{"compound": "amorphous gallium-zinc oxide (1:5 Ga:Zn)", "system": "O atom (neighbours Ga at 1.84 Å (which has 4 O), Zn at 1.90 Å (4 O), Zn at 1.96 Å (4 O); 3.99 Å from the defect) at an O vacancy holding two H (charge 0; as two H on metals; the missing O was bonded to 4 Zn; nearest metals Zn at 1.6 Å, Zn at 2.1 Å, Zn at 2.1 Å, Zn at 2.7 Å and Zn at 3.5 Å)", "method": "r2SCAN meta-GGA", "remark": "not checked against measurements; a learned potential made the glass; includes a lasting rearrangement of the glass; with the core hole its sign may differ", "initial-state O 1s binding-energy shift (relative to its element's mean in the defect-free film) [eV]": -0.03, "initial-state O 1s binding-energy shift (relative to the same atom without the defect) [eV]": -0.56}
{"compound": "atomic H on Si-terminated tetragonal WSi2(112) with 4.8 CH per nm² preadsorbed", "system": "periodic surface cell of 1.24 square nanometres", "method": "rev-vdW-DF2", "remark": "the surface itself rearranges", "net Bader charge on the adsorbate [e]": -0.64, "work function change on adsorption [eV]": 0.02, "highest harmonic wavenumber of the adsorbate [cm-1]": 1986}
{"compound": "clean AlN(000-1)-(2×2) with Al adatoms", "system": "reaction N2H4(g) → N2H3* + H* (dissociative adsorption; N2H3 goes to the Al adatom and H to the N rest atom) at an adatom and the nearest rest atom (bare Al and bare N), 1.00 nm² simulation cell", "method": "ωB97M-V//r2SCAN+rVV10", "remark": "not checked against measurements", "adsorption energy before reaction (negative if bound) [eV]": -2.25, "reaction energy (from the separated reactants to the product) [eV]": -3.24}
{"compound": "the reaction Ru(cymene)(chd)* → Ru(cyclo[CH2CHCHCHCHCH])(cymene)* + H* on Ru(10-15) precovered with 5.9 O per nm²", "system": "1.69 nm² cell, chd: 1,3-cyclohexadiene, cymene: p-cymene", "method": "harmonic transition-state theory on RPBE//rev-vdW-DF2", "remark": "the barrier may be far too high, as the path may not begin at the reactant's lowest pose; the layer rearranges into a higher form than its reference, and a lower one may exist; the search may have missed a lower arrangement of the layer; may be too fast, as any rise to the separated fragments isn't counted", "log10 of the reaction probability per collision from the gas (300 °C, if the layer doesn't block it)": -17.1}